r2SCAN predicts that Mg2Cd5Te7 (R3m) (+1.5% biaxial strain in the (0001) plane) has a volume of 35.4 Å³/atom.